Simulation summary

- CdHgZn$_3$Se$_5$ (space group Imm2, No. 44): Stillinger-Weber (force field) shear modulus (Hill average) 26.11 GPa, Young's modulus (Hill average) 68.39 GPa, Poisson's ratio (Hill average) 0.310, longitudinal speed of sound in a polycrystal 3.950 km/s, transverse speed of sound in a polycrystal 2.074 km/s, elastic Debye temperature 237.0 K
- ScRuNiSn (space group F$\bar{4}$3m, No. 216): PET-OMat-S (machine-learned potential) shear modulus (Hill average) 28.62 GPa, Young's modulus (Hill average) 80.60 GPa, elastic constant C11 152.1 GPa, elastic constant C12 142.5 GPa, elastic constant C44 73.95 GPa, Poisson's ratio (Hill average) 0.408
- HfGaAl (space group Imma): PET-OMat-S (machine-learned potential) shear modulus (Hill average) 77.24 GPa, Young's modulus (Hill average) 190.2 GPa, Poisson's ratio (Hill average) 0.231, longitudinal speed of sound in a polycrystal 4.980 km/s, transverse speed of sound in a polycrystal 2.945 km/s, elastic Debye temperature 377.0 K
- ZnLaSn (space group I4/mmm, No. 139): SevenNet-0 (machine-learned potential) shear modulus (Hill average) 18.14 GPa, Young's modulus (Hill average) 48.82 GPa, elastic constant C11 82.30 GPa, elastic constant C12 45.31 GPa, elastic constant C13 36.98 GPa, elastic constant C33 74.01 GPa
- ZrTiAu (space group I4mm, No. 107): PET-OMat-S (machine-learned potential) shear modulus (Hill average) 50.25 GPa, Young's modulus (Hill average) 132.6 GPa, elastic constant C11 192.3 GPa, elastic constant C12 71.02 GPa, elastic constant C13 103.8 GPa, elastic constant C33 157.9 GPa
- PbCdSn$_2$Se$_4$ (space group P2/m, No. 10): PET-OMAD-S (machine-learned potential) shear modulus (Hill average) 20.72 GPa, Young's modulus (Hill average) 55.18 GPa, Poisson's ratio (Hill average) 0.332, longitudinal speed of sound in a polycrystal 3.426 km/s, transverse speed of sound in a polycrystal 1.719 km/s, elastic Debye temperature 194.2 K
- CdHg$_2$ZnTe$_4$ (space group R3m, No. 160): PBEsol shear modulus (Hill average) 15.47 GPa, Young's modulus (Hill average) 41.47 GPa, elastic constant C11 66.84 GPa, elastic constant C12 32.45 GPa, elastic constant C13 28.94 GPa, elastic constant C33 74.36 GPa
- LaN (space group P6$_3$/mmc, No. 194): PBEsol shear modulus (Hill average) 21.04 GPa, Young's modulus (Hill average) 59.32 GPa, elastic constant C11 131.0 GPa, elastic constant C12 123.9 GPa, elastic constant C13 70.89 GPa
- HfTiWSn (space group P4mm, No. 99): PET-OMat-S (machine-learned potential) shear modulus (Hill average) 52.33 GPa, Young's modulus (Hill average) 139.2 GPa, elastic constant C11 203.7 GPa, elastic constant C12 114.0 GPa, elastic constant C13 109.3 GPa, elastic constant C33 162.3 GPa
- CdSc$_2$ZrO (space group P4/mmm, No. 123): MACE-MPA-0 (machine-learned potential) shear modulus (Hill average) 68.23 GPa, Young's modulus (Hill average) 167.4 GPa, elastic constant C11 168.3 GPa, elastic constant C12 75.99 GPa, elastic constant C13 61.88 GPa, elastic constant C33 181.3 GPa
- HfSnGe$_2$O$_8$ (space group Cmmm, No. 65): PET-OMAD-S (machine-learned potential) shear modulus (Hill average) 106.1 GPa, Young's modulus (Hill average) 273.1 GPa, Poisson's ratio (Hill average) 0.287, longitudinal speed of sound in a polycrystal 6.988 km/s, transverse speed of sound in a polycrystal 3.820 km/s, elastic Debye temperature 572.8 K
- Ga3Al5As4Sb4 (space group R3m): PET-OMAD-S (machine-learned potential) shear modulus (Hill average) 30.12 GPa, Young's modulus (Hill average) 76.52 GPa, elastic constant C11 98.68 GPa, elastic constant C12 33.75 GPa, elastic constant C13 31.09 GPa, elastic constant C33 110.8 GPa
- Cu$_2$GeS$_2$Se (space group Imm2, No. 44): PET-MAD-S 1.6 (machine-learned potential) shear modulus (Hill average) 29.28 GPa, Young's modulus (Hill average) 77.16 GPa, Poisson's ratio (Hill average) 0.318, longitudinal speed of sound in a polycrystal 4.730 km/s, transverse speed of sound in a polycrystal 2.445 km/s, elastic Debye temperature 303.4 K
- RaNiBr$_6$ (space group R$\bar{3}$m, No. 166): PET-MAD-S 1.6 (machine-learned potential) shear modulus (Hill average) 11.01 GPa, Young's modulus (Hill average) 28.24 GPa, elastic constant C11 28.17 GPa, elastic constant C12 10.54 GPa, elastic constant C13 18.32 GPa, elastic constant C33 65.60 GPa
- Cd3Zn5S6Se2 (space group P3m1): MACE-MPA-0 (machine-learned potential) shear modulus (Hill average) 20.33 GPa, Young's modulus (Hill average) 54.40 GPa, elastic constant C11 84.51 GPa, elastic constant C12 41.60 GPa, elastic constant C13 35.55 GPa, elastic constant C33 110.4 GPa
- Fr$_2$NbSeBr$_5$ (space group I4mm, No. 107): PBEsol shear modulus (Hill average) 5.65 GPa, Young's modulus (Hill average) 14.52 GPa, elastic constant C11 21.45 GPa, elastic constant C12 5.18 GPa, elastic constant C13 8.07 GPa
- Hg$_3$ZnSe$_4$ (space group I$\bar{4}$2m, No. 121): PBEsol shear modulus (Hill average) 17.14 GPa, Young's modulus (Hill average) 46.53 GPa, elastic constant C11 67.46 GPa, elastic constant C12 48.21 GPa, elastic constant C13 48.17 GPa, elastic constant C33 67.18 GPa
- Ti$_3$AsN$_2$ (space group P6$_3$/mmc, No. 194): MACE-MPA-0 (machine-learned potential) shear modulus (Hill average) 112.6 GPa, Young's modulus (Hill average) 284.6 GPa, elastic constant C11 348.5 GPa, elastic constant C12 131.0 GPa, elastic constant C13 148.2 GPa, elastic constant C33 265.3 GPa
- BeZnCd$_2$S$_4$ (space group P$\bar{4}$2m, No. 111): SevenNet-0 (machine-learned potential) shear modulus (Hill average) 25.18 GPa, Young's modulus (Hill average) 66.96 GPa, highest zone-centre vibration of the computed cell 469.9 cm⁻¹, Poisson's ratio (Hill average) 0.330, longitudinal speed of sound in a polycrystal 4.871 km/s, transverse speed of sound in a polycrystal 2.455 km/s
- CaZnOSe (space group P6$_3$mc, No. 186): SevenNet-0+D3(BJ) (machine-learned potential) shear modulus (Hill average) 31.59 GPa, Young's modulus (Hill average) 82.57 GPa, elastic constant C11 117.3 GPa, elastic constant C12 54.08 GPa, elastic constant C13 48.40 GPa, elastic constant C33 106.1 GPa
- CaSr$_3$S$_4$ (space group P4/mmm, No. 123): PET-OMAD-S (machine-learned potential) shear modulus (Hill average) 33.77 GPa, Young's modulus (Hill average) 83.65 GPa, elastic constant C11 95.79 GPa, elastic constant C12 44.72 GPa, elastic constant C13 19.34 GPa, elastic constant C33 121.5 GPa
- Sn5PbAs6 (space group Cm): rVV10 shear modulus (Hill average) 18.30 GPa, Young's modulus (Hill average) 46.45 GPa, Poisson's ratio (Hill average) 0.269
- ZrRh$_2$Li (space group P4/mmm, No. 123): PET-OMat-S (machine-learned potential) shear modulus (Hill average) 55.59 GPa, Young's modulus (Hill average) 147.1 GPa, elastic constant C11 192.8 GPa, elastic constant C12 93.14 GPa, elastic constant C13 119.5 GPa, elastic constant C33 198.7 GPa
- tetragonal BaWO$_4$, initial structure: C2/c: r2SCAN shear modulus (Hill average) 26.13 GPa, Young's modulus (Hill average) 68.96 GPa, elastic constant C11 99.33 GPa, elastic constant C12 58.33 GPa, elastic constant C13 44.28 GPa
- TaAu (space group Pmmn, No. 59): MACE-MPA-0 (machine-learned potential) (remark: doubtful: it relaxed to a cell whose proportions differ from the given one's by over 8%) shear modulus (Hill average) 38.85 GPa, Young's modulus (Hill average) 109.6 GPa, Poisson's ratio (Hill average) 0.410, longitudinal speed of sound in a polycrystal 3.781 km/s, transverse speed of sound in a polycrystal 1.478 km/s, elastic Debye temperature 191.6 K
- Ba$_2$TlNbO$_6$ (space group I4/m, No. 87): SevenNet-0 (machine-learned potential) shear modulus (Hill average) 34.05 GPa, Young's modulus (Hill average) 93.12 GPa, elastic constant C11 178.5 GPa, elastic constant C12 73.89 GPa, elastic constant C13 94.64 GPa, elastic constant C33 169.8 GPa
- Ba$_2$ZnO$_3$ (space group Cmc2$_1$, No. 36): PET-OMat-S (machine-learned potential) shear modulus (Hill average) 24.52 GPa, Young's modulus (Hill average) 64.57 GPa, Poisson's ratio (Hill average) 0.317, longitudinal speed of sound in a polycrystal 4.037 km/s, transverse speed of sound in a polycrystal 2.091 km/s, elastic Debye temperature 260.5 K
- W$_3$Mo$_5$ (space group P4mm, No. 99): EAM (force field) shear modulus (Hill average) 134.3 GPa, Young's modulus (Hill average) 348.1 GPa, elastic constant C11 476.9 GPa, elastic constant C12 187.4 GPa, elastic constant C13 188.2 GPa, elastic constant C33 478.4 GPa
- Nb$_4$Pt (space group Fmmm, No. 69): PET-OMAD-S (machine-learned potential) shear modulus (Hill average) 48.03 GPa, Young's modulus (Hill average) 132.1 GPa, Poisson's ratio (Hill average) 0.375, longitudinal speed of sound in a polycrystal 4.654 km/s, transverse speed of sound in a polycrystal 2.081 km/s, elastic Debye temperature 272.0 K
- Nb2OsNiSn2 (space group I-42d): PET-OMat-S (machine-learned potential) shear modulus (Hill average) 60.70 GPa, Young's modulus (Hill average) 161.5 GPa, elastic constant C11 248.9 GPa, elastic constant C12 111.9 GPa, elastic constant C13 115.3 GPa, elastic constant C33 244.5 GPa
- AsSeCl (space group C2/m, No. 12): PET-MAD-S 1.6+D3(BJ) (machine-learned potential) shear modulus (Hill average) 8.14 GPa, Young's modulus (Hill average) 21.64 GPa, Poisson's ratio (Hill average) 0.329
- HfTiNS (space group P$\bar{3}$m1, No. 164): MACE-MPA-0 (machine-learned potential) shear modulus (Hill average) 91.67 GPa, Young's modulus (Hill average) 232.0 GPa, elastic constant C11 281.3 GPa, elastic constant C12 103.6 GPa, elastic constant C13 113.2 GPa, elastic constant C33 262.9 GPa